RPBE//rev-vdW-DF2 run on reaction Ru(Me-amd)* + O* → Ru(CH3NC(CH2)NCH3)* + OH* on Ru(10-11), Me-amd: N,N'-dimethylacetamidinate (remark: this method puts whole depositions too far uphill) finished: reaction energy for separately adsorbed reactants and products = 0.26 eV